DFT results

sixfold-coordinated site on GaF3(01-12), reaction Ga* + 3 F* + 3 HCl(g) → Ga vacancy + GaCl3(g) + 3 HF(g) at a top Ga atom (originally bonded to 6 F), 2.01 nm² supercell; rev-vdW-DF2//r2SCAN+rVV10 (remark: r2SCAN+rVV10 missed its lab check on which materials etch); ΔE_rxn per atom removed (overall reaction) 2.51 eV
Ti on W's site beside O on Se's site in free-standing monolayer 2H-WSe2; rev-vdW-DF2 (remark: such values missed their lab check); (0/−) level relative to the valence band maximum 0.56 eV; (0/−) level's depth below the conduction band minimum 1.03 eV; (0/-1) charge transition level relative to the vacuum level -4.75 eV; (−/2−) level relative to the valence band maximum 1.51 eV; (−/2−) level's depth below the conduction band minimum 0.09 eV; (-1/-2) charge transition level relative to the vacuum level -3.80 eV